Computed values

Within r²SCAN, the (101̄2) facet of PtIr₄OsTa₃Y₃Sb₆ in P6̄2m, No. 189 is found to have a specific surface energy of 1.00 J/m^2.
Within r2SCAN+rVV10 with independent particles and HSE06's gap, Ba4SrSn5O15 in P4/mmm is found to have an Abbe no. of 27.1, a polarization-dependent absorption edge shift of 0.01 eV, an ε∞ (IPA) of 3.92, a photovoltaic efficiency limit for an absorber thickness of 500 nm of 1.8 % and an α(589 nm) of 0.00 per μm.
Within Boltzmann equation in r2SCAN, with Co's mass set to 27, CoBO3 in R-3c (temperature: 300, mass of: Co, mass: 27.0) is found to have an average lattice thermal conductivity at 300 K (BTE, r2SCAN) with the atomic mass of one element changed of 79.70 W/(m K), a r2SCAN Boltzmann-transport lattice thermal conductivity κl along the best-conducting direction at 300 K after mass substitution on one element of 80.28 W/(m K), a lowest directional κL at 300 K (r2SCAN, phonon BTE, mass of one element altered) of 78.54 W/(m K), a r2SCAN-BTE phonon thermal conductivity anisotropy factor (highest/lowest direction) at 300 K after changing the atomic mass of one element of 1.02, a κ_lat (avg., isotopically pure, 300 K, r2SCAN-BTE, mass of one element modified) of 81.44 W/(m K) and a mean fractional linewidth ⟨Γ/ω⟩ at T = 300 K from the phonon BTE (r2SCAN, one element assigned a different mass) of 0.32 %.
Mn₂Ni₃Mg₈O₁₃ in P1̄, No. 2 was studied in r2SCAN+U, where its ρ equals 4.62 g/cm³ and its energy relative to competing phases equals 20 meV/atom.
Within r²SCAN, the (011̄3) facet of Tl₄Pd₂Li₃ in P3̄m1, No. 164 is found to have a workfunction of 3.84 eV.
The (110) surface of La5AuTe4 in I4/mmm was studied in r²SCAN, where its workfunction equals 2.83 eV.
BaSr2Be4Si4B4O21 in Pmn21 was studied in r²SCAN, where its B0 equals 98 GPa.
BaMg2Bi2 in Pnma was studied in HSE06+D3, where its calculated VBM–CBM gap equals 1.03 eV.
Within r2SCAN+rVV10, Rb8In27Sb19 in R3m is found to have a B0 of 38 GPa.
Within r²SCAN, CrCoO₃ in R3c, No. 161 is found to have a B0 of 253 GPa.
ZnGeB₂O₆ in R3̄, No. 148 was studied in DD-r2SCANH with spin-orbit coupling, where its calculated VBM–CBM gap equals 7.71 eV.
Within r2SCAN+rVV10, the (103) facet of Hf₃C in Immm, No. 71 is found to have a specific surface energy of 2.19 J/m^2.
Within r²SCAN, Ga₄Si₃P₃N₁₃ in P4̄3n, No. 218 is found to have a volume of 11.2 A^3/atom.
Within r²SCAN, KZnN in P63/mmc is found to have a G of 42 GPa and a Young's modulus of 105 GPa.
trigonal barium disilicide in P3̄m1, No. 164 (spin-orbit: if heavy) was studied in anisotropic Eliashberg theory in r2SCAN, where its r2SCAN superconducting critical temperature from the anisotropic Eliashberg equations with any spin–orbit coupling (SOC) correction applied equals 0.1 K.
Within r2SCAN+D4, the (001) surface of YHf in P4/nmm is found to have a workfunction of 3.23 eV.